First-principles data

* amorphous HfO2 with 6.7 OH per nm², reaction O-H* + GaMe3 → O-GaMe2* + CH4 (GaMe3 = trimethylgallium) at a full inhibitor layer of butanethiol (bound by BuSH + OH* → C4H9S* + H2O; 3.3 per nm²), less one molecule per cell,, 1.19 nm² cell: r2SCAN+rVV10 (remark: one patch of a glass that a learned potential made) H–C distance between the reacting atoms in the transition state 1.36 Å, Ga–O distance between the reacting atoms in the transition state 1.96 Å, O–H distance between the reacting atoms in the transition state 1.32 Å, Ga–C distance between the reacting atoms in the transition state 2.18 Å
* bare (111) face of copper, reaction [C4H9S]* + Ru(dmpd)2 → dmpd* + [C4H9S]Ru(dmpd) (Ru(dmpd)2 = bis(2,4-dimethylpentadienyl)ruthenium) at a full inhibitor layer of butanethiol (bound by BuSH → C4H9S* + ½ H2; 6.1 per nm²), 1.48 nm² cell, gas at 10 Pa: transition-state theory on rev-vdW-DF2//r2SCAN+rVV10 (remark: not checked against measurements; a surface atom is drawn up, over an unknown barrier; an inhibitor lifts off the surface, over an unknown barrier; from a constrained structure, not a true saddle; includes a rearrangement of the surface; with estimated vibrations) Arrhenius activation energy of the reaction from the adsorbed state at 250 °C 3.41 eV, log10 of the forward rate constant from the adsorbed state (s⁻¹) at 250 °C -18.5, log10 of the reactive uptake coefficient at 250 °C -34.8
* bare Ru(0001), reaction [C7H8N]* + Ru(tmm)(CO)3 → [C7H8N]Ru(tmm)(CO)2* + CO (Ru(tmm)(CO)3 = tricarbonyl(trimethylenemethane)ruthenium) at a full inhibitor layer of p-toluidine (bound by toluidine → C7H8N* + ½ H2; 1.9 per nm²), 1.57 nm² cell, gas at 10 Pa: transition-state theory on rev-vdW-DF2//r2SCAN+rVV10 (remark: not checked against measurements; an unconfirmed saddle; with estimated vibrations) log10 of the forward rate constant from the adsorbed state (s⁻¹) at 250 °C -1.6
* bare (110) face of tungsten, tricarbonyl(cycloheptatriene)molybdenum adsorbed on a full inhibitor layer of butylphosphonic acid (bound by BuPO3H2 → PC4H10O3* + ½ H2; 5.4 per nm²), 1.48 nm² cell: r2SCAN+rVV10 (remark: not checked against measurements) molecular E_ads, negative for exothermic adsorption -0.67 eV
* methyl-functionalized amorphous SiO2 (model of SiOCH) with 2.8 Si-CH3/nm² and 1.4 OH/nm², trihydrido(trimethylamine)aluminium adsorbed on a full inhibitor layer of (dimethylamino)trimethylsilane (bound by SiMe3(NMe2) + H* → SiC3H9* + C2H7N; 0.7 per nm²), 1.45 nm² cell: transition-state theory on HSE06-D3(BJ)//r2SCAN+rVV10 (remark: not checked against measurements; one patch of a glass that a learned potential made; the slab may have a lower form; with estimated vibrations) Arrhenius parameter Ea of molecular desorption at 250 °C 0.48 eV, log10 k_des (k_des in s⁻¹) for desorption of the intact molecule at 150 °C 10.6, log10 k_des (k_des in s⁻¹) for desorption of the intact molecule at 250 °C 11.7, log10 k_des (k_des in s⁻¹) for desorption of the intact molecule at 350 °C 12.5
* amorphous Al2O3 with 7.2 OH per nm², reaction O-H* + MoCl5 → O-MoCl4* + HCl at a full inhibitor layer of phenylphosphonic acid (bound by PhPO3H2 + OH* → PC6H6O3* + H2O; 3.6 per nm²), less one molecule per cell,, 1.11 nm² cell: r2SCAN+rVV10 (remark: one patch of a glass that a learned potential made; the slab has a lower form) Bader charge on the reacting H atom in the transition state 0.56 e, Bader charge on the reacting Mo atom in the transition state 2.22 e, Bader charge on the reacting Cl atom in the transition state -0.54 e
* TiN(100) (clean surface), bis(ethylcyclopentadienyl)ruthenium adsorbed on a full inhibitor layer of (dimethylamino)dimethyl(octyl)silane (bound by SiMe2(nOct)(NMe2) → SiC12H28N* + ½ H2; 1.1 per nm²), less one molecule per cell,, 1.78 nm² cell, gas at 10 Pa: transition-state theory on r2SCAN+rVV10 (remark: not checked against measurements; its electronic state is in doubt; with estimated vibrations) log10 of the equilibrium site occupancy (fraction of sites) by the intact molecule at 250 °C, neglecting reactions -2.8
* amorphous MoO3 with 4.1 OH per nm² (a model of molybdenum's native oxide), carrying the product of Ru(chd)(CO)3 → Ru(chd)(CO)2* + CO, reaction Ru(chd)(CO)2* + H2 → Ru(chd)(CO)(H2)* + CO, 1.46 nm² cell, gas at 10 Pa: transition-state theory on optB88-vdW//r2SCAN+rVV10 (remark: not checked against measurements; an approximate top, which may be no true saddle; one patch of a glass that a learned potential made; the precursor's own reaction is doubtful; with estimated vibrations) log10 of the net rate per site in s⁻¹ at 150 °C, ignoring competing reactions -14.6, log10 of the net rate per site in s⁻¹ at 250 °C, ignoring competing reactions -11.3, log10 of the net rate per site in s⁻¹ at 350 °C, ignoring competing reactions -9.1, log10 of the net rate per site in s⁻¹ at 450 °C, ignoring competing reactions -7.5
* hydroxylated monoclinic ZrO2(-111), with 4.5 bridging OH per nm², bis(acetylacetonato)dioxomolybdenum adsorbed, 1.33 nm² cell: transition-state theory on ωB97M-V//r2SCAN+rVV10 (remark: not checked against measurements; includes a rearrangement of the surface) Arrhenius parameter Ea of molecular desorption at 250 °C 1.96 eV, log10 k_des (k_des in s⁻¹) for desorption of the intact molecule at 150 °C -2.3, log10 k_des (k_des in s⁻¹) for desorption of the intact molecule at 250 °C 2.2, log10 k_des (k_des in s⁻¹) for desorption of the intact molecule at 350 °C 5.2, log10 k_des (k_des in s⁻¹) for desorption of the intact molecule at 450 °C 7.4
* bare (111) face of platinum, reaction HfCp(NMe2)3 → Hf(C5H5)(NMe2)2* + NMe2* (HfCp(NMe2)3 = (cyclopentadienyl)tris(dimethylamido)hafnium), 1.07 nm² cell: r2SCAN+rVV10 (remark: this method missed its lab check on barriers; crowded by its periodic images; its electronic state is in doubt; other bonds change too; the saddle covers only part of the step; the saddle may be that of another motion) energy barrier with respect to the adsorbed state 0.49 eV, saddle-point energy relative to the isolated reactants -2.85 eV
* model of the native oxide film on cobalt, wurtzite CoO(0001) with bridging OH at a surface density of 5.7 nm⁻², reaction Ru(EtCp)2 → C14H17Ru* + H* (by C-H scission, and then H2O leaves to the gas; Ru(EtCp)2 = bis(ethylcyclopentadienyl)ruthenium) at a full inhibitor layer of (dimethylamino)trimethylsilane (bound by SiMe3(NMe2) + H* → SiC3H9* + C2H7N; 2.8 per nm²), 1.40 nm² cell: r2SCAN+rVV10 (remark: not checked against measurements; from a constrained structure, not a true saddle; the highest top is that of the by-product's leaving; the true top may be higher) saddle-point energy relative to the isolated reactants 2.40 eV, energy barrier with respect to the adsorbed state 3.00 eV, energy of an earlier top, at which the bonds change (relative to the separated reactants) 1.87 eV